(101)-oriented alpha-cristobalite SiO2 with 4.9 Q3 Si-OH surface sites per nm², band of the Hf-O stretch of OH bonded to Hf (mixed with the motion of the slab's own bonds; the higher in wavenumber of 2 such; one mode per cell) at the reacting site after the step Hf-O-H* + SiH(NMe2)3 → Hf-O-SiH(NMe2)2* + HNMe2 (earlier: HfCl4 binds at O-H and loses Cl as HCl, then H2O replaces the grafted group's Cl with OH, releasing HCl (three times)), 1.6 nm² per periodic cell | DFT-PBEsol (remark: not checked against measurements; the product may have lower forms; less sure, as it couples to atoms that were held) | out-of-plane IR intensity per cell 19 km/mol